Simulation summary

With PBEsol, we obtain for Ta4NbMoC6 (Cm) (remark: doubtful: the cell and its end members may not have kept one structure) an energy of mixing ΔE_mix (reference states: Ta2MoC3 and Ta2NbC3, both in space group C2/m) of -1.248 meV/atom.